Within r2SCAN ΔSCF, interstitial H in cubic Sc2O3 in Ia-3 (charge +1, atom: Sc with 6 O at 2.06 to 2.20 Å and 1 H at 2.15 Å, 2.1 Å from the defect) (remark: such values missed their lab check, which had only other elements) is found to have a ΔEB(Sc 2p) relative to the same site in the perfect lattice of 0.25 eV, a Sc 2p XPS chemical shift vs. the mean of all scandium sites in the defect-free crystal of 0.23 eV, an initial-state term of ΔEB(Sc 2p) (defective minus perfect crystal, same site) of 0.26 eV and a final-state term of the Sc 2p CLS (referenced to the equivalent site in the defect-free bulk) of -0.01 eV.